GaGeSe (space group C2/m) by r2SCAN+rVV10 => average volume per atom 24.1 Å³ per atom
Pu2Pt (space group Pnma), (0 0 1) facet, 4.6 Å thin film by PBEsol+SOC => mean density of states in a window of roughly ±0.2 eV centred on EF 4.912 states/eV per atom, maximum local spin moment 4.974 μB, maximum absolute local orbital moment 2.709 μB
SrCaZn2Si2 (space group P-3m1), (11-20) facet, 6.3 Å thin film by DFT (PBEsol) => mean density of states in a window of roughly ±0.2 eV centred on EF 0.583 states/eV per atom
Ba2Ag4Bi3Sb (space group C222), Pb on the Bi site (Pb_Bi) (5-fold site), substitution level 1/9 by r2SCAN meta-GGA => mean density of states in a window of roughly ±0.4 eV centred on EF 0.366 states/eV per atom
Ba3MgTaNbO9 (space group P3m1), neutral Ba vacancy (site 1 of 3), 30-atom cell by BLYP => net spin magnetization integrated over the cell 2 μB, maximum local spin moment 0.387 μB
Ir3Rh3Al2 (space group Pmmm) by PET-OMAD-S (machine-learned potential) => average volume per atom 13.7 Å³ per atom
calcite-type iron(III) borate, Co on the Fe site (Co_Fe), substitution level 1/8 by HSE03 (remark: doubtful) => calculated widest gap in the density of states around EF 2.144 eV, calculated HOMO-LUMO energy gap ΔEHL 2.144 eV
InSnBr3 (space group R3c) by DFT (PBEsol) => average volume per atom 36.1 Å³ per atom
Cu8Ni4InSn3 (space group I4mm) by HISS (remark: doubtful: it includes the strain energy of another functional's geometry) => mixing energy relative to Cu2NiSn and Cu2NiIn in the P4/nmm structure 3.439 meV per atom
Hf6CN (space group P-31c), neutral H in an interstitial position (H_i), pure-element reservoirs, 32-atom supercell by SevenNet-0 (machine-learned potential) => defect formation enthalpy ΔHf -0.64 eV
CoPt4Ni4 (space group I4/mmm), (1 0 0) facet, 15.8 Å thin film by MACE-MPA-0 (machine-learned potential) => specific surface energy 2.13 J m⁻²
TiVMoCo (space group F-43m), (110) surface, 10.5 Å film by DFT-LDA => work function Φ 4.78 eV
Sr4BiP2 (space group I-42d), La on the Sr site (La_Sr), substitution level 1/16 by HISS => mean density of states in a window of roughly ±0.4 eV centred on EF 0.534 states/eV per atom
Mo12PtAg2Al (space group P2/m), neutral Mo-on-Ag antisite defect (Mo_Ag) (site 2 of 2), pure-element reservoirs, 32-atom supercell by r2SCAN+rVV10 => defect formation enthalpy ΔHf -1.34 eV
Fr2NiCl6 (space group Fm-3m), (110) surface, 14.5 Å film by DFT (PBEsol) => specific surface energy 0.11 J m⁻²
ScHf6N8 (space group Fm-3m), neutral O interstitial, 30-atom cell, from the pure elements by DFT (PBEsol) => defect formation enthalpy ΔHf 0.74 eV